DFT results

| Crystal | System | Theory | Remark | Segregation energy from the same defect in bulk RuAl (negative if bound) [eV] |
|---|---|---|---|---|
| diffusion of the Ru vacancy along the coincidence interface of RuAl(110) with N-terminated TiN(111) | lattices matched 13:21 by surface cells, in-plane rotation 11.3°, TiN lattice strained to fit by 1.7% and -1.2% | DFT-PBEsol | the same calculation in r2SCAN missed its lab check; an idealized interface | -1.91 |